Compound; Space group; Method; Energy of mixing ΔE_mix (reference states: ZnSe and CdSe, both in space group P6222) [meV/atom]
orthorhombic Zn2CdSe3; #24; optPBE-vdW; 11.84